Simulation summary

Within GFN1-xTB (tight binding), cubic BiTe (F-43m) is found to have an energy relative to the rock-salt phase of 647.5 meV/atom.

wurtzite ZnSe (P6$_{3}$mc) was studied in RPA@r2SCAN, where its energy relative to the rock-salt phase equals -302.4 meV/atom.

LiCl (Pm-3m) was studied in LDA, where its energy relative to the rock-salt phase equals 282.9 meV/atom.